DFT results

With PBEsol on HSE06 geometries, we obtain for F on O's site next to Nb on Hf's site in monoclinic HfO2 in P21/c (charge -1, spin 1/2, on the O site with 3 Hf at a mean 2.08 Å, about C1 symmetry, nucleus: Hf with 7 O at 2.01 to 2.29 Å, 4.01 Å from the atom with the most spin) (remark: this charge is never the stable one) a net spin on the atom (in its Voronoi cell) of 0.004 electrons.
Calculations on the reaction Ru(C6H6)(chd)* → Ru(cyclo[CH2CHCHCHCHCH])(C6H6)* + H* on Al-terminated RuAl(100) precovered with 4.3 C2H5 per nm² (1.61 nm² cell, chd: 1,3-cyclohexadiene) with harmonic transition-state theory on RPBE//rev-vdW-DF2 (remark: may be too fast, as any rise to the separated fragments isn't counted; the reactant is unbound in this method, so this means little) yield a log10 of the forward rate constant in s⁻¹ (200 °C) of -1.5, a log10 of the forward rate constant in s⁻¹ (300 °C) of 0.9 and a log10 of the forward rate constant in s⁻¹ (400 °C) of 2.6.
With B2GP-PLYP-D3(BJ)//ωB97X-D3(BJ), we obtain for the gas-phase dissociative ionization e⁻ + NbCl5(SMe2) → NbCl5 + Me2S⁺ + 2 e⁻ (remark: not checked against measurements) a thermochemical threshold energy at 0 K of 9.51 eV.
Calculations on the elementary step Mo(PF3)* → Mo* + PF3* on the Si-terminated Mo5Si3(110) slab with RPBE//rev-vdW-DF2 (remark: a ligand is bound by another atom than usual) yield an activation barrier from the adsorbed reactant of 1.10 eV.
Calculations on Pd substituting for Mo in orthorhombic dimolybdenum carbide in Pbcn, no. 60 (element-rich limits at μ_i = μ_i(pure element) or where a vacancy formation energy reaches zero, other compounds neglected) with PBEsol on r²SCAN geometries (remark: not checked against measurements) yield a solution energy (Mo-rich, Pd from bulk Pd) of 1.56 eV and a solution energy (C-rich, Pd from bulk Pd) of 1.26 eV.
Calculations on the reaction 1/2 N2(g) → N(surface) on Rh(100) slab, initially bare, with N surface coverage of 3.5 atoms per square nanometre (1.15 nm² surface cell) with rev-vdW-DF2//r²SCAN+rVV10 (remark: r2SCAN+rVV10 missed its lab check) yield a mean reaction energy (from zero up to this coverage) of -0.59 eV and a mean reaction energy (from 0.9 per nm² up to this coverage) of -0.59 eV.
With HSE, we obtain for a complex of one oxygen vacancy and one added nitrogen atom near the boundary between an amorphous Al2O3 film and bixbyite-phase In2O3(001) (2.4 Å past interface 1 into the bixbyite In2O3) (remark: one site in one model; a metastable level; the defect moves or rebonds away from this site; includes a wider rearrangement of the stack; an unsure charge correction; this method missed its lab check) a transition level above valence band of bixbyite In2O3 (+4/+3) of 2.18 eV.
Calculations on NH2 on ruthenium(10-15) with a Me-amd precoverage of 2.4 per nm² (1.69 nm² cell, Me-amd: N,N'-dimethylacetamidinate) with rev-vdW-DF2 yield a shortest bond from adsorbate N to surface Ru of 2.11 Å and a N-H bond length within the adsorbate of 1.02 Å.
Calculations on a Si atom (bonded to 3 O at 1.61 to 1.66 Å and 1 Si at 2.27 Å; 2.6 Å from the defect's centre; 1.6 Å into the amorphous SiO2 from the interface) at an O vacancy (charge 0; 0.6 Å into the amorphous SiO2 from the interface) in a stack of orthorhombic Hf0.5Zr0.5O2(100) film on an amorphous SiO2 substrate with r²SCAN ΔSCF on HSE06 geometries (remark: atoms' shifts narrowly missed their lab check; one small model of the interface; the alloy is an ordered stand-in; includes a wider rearrangement of the stack; the frozen core made Si's shifts 12% too large in test molecules) yield a core-level Si 2p binding-energy shift (relative to the mean line inside the amorphous SiO2 without the defect) of -1.45 eV.
Calculations on C on O's site next to Zr on Al's site in alpha-Al2O3 in R-3c (in its lowest form at each charge) with r²SCAN (remark: not checked against measurements) yield a relaxation volume (charge -1, Fermi level at the valence band top) of 17.7 Å³, a relaxation volume (charge -1, Fermi level at the conduction band bottom) of 9.7 Å³, a slope of the formation energy with tensile biaxial strain in the (001) plane (charge -1, Fermi level at the valence band top) of -580 meV/%, a slope of the formation energy with tensile strain under uniaxial stress along [100] (charge -1, Fermi level at the valence band top, minimum over orientations) of -214 meV/% and a slope of the formation energy with tensile strain under uniaxial stress along [100] (charge -1, Fermi level at the valence band top, maximum over orientations) of -195 meV/%.
Calculations on HF2⁻-mediated Y–O bond cleavage in the Y(OH)2(H2O)-OSi(OH)3 cluster model of yttrium silicate in aqueous solution (1 M etchant, 3 more waters treated explicitly, bond from the metal to the incoming group forms first) with ωB97M-V/C-PCM//B3LYP-D4 (remark: this method missed its lab check; includes the metal's uptake of water; the metal may hold too few waters; forms with a further bridge, which can be much lower, were left out) yield a Gibbs energy of the second transition state relative to the separated reactants (Y-F forms, 25 °C) of -123.8 kJ/mol and a Gibbs energy of the third transition state relative to the separated reactants (Y-O breaks, 25 °C) of -122.4 kJ/mol.
With r²SCAN ΔSCF, we obtain for Sc on Al's site next to Zr on Al's site in wurtzite AlN in P63mc (charge +1, atom: N with 2 Al at 1.88 to 1.89 Å, 1 Zr at 2.03 Å and 1 Sc at 2.10 Å, 2.0 Å from the defect) (remark: such values missed their lab check) a core-level N 1s binding-energy shift (relative to the perfect crystal) of 0.38 eV, an initial-state part of the N 1s shift (relative to the perfect crystal) of 0.75 eV and a final-state (screening) part of the N 1s shift (relative to the perfect crystal) of -0.37 eV.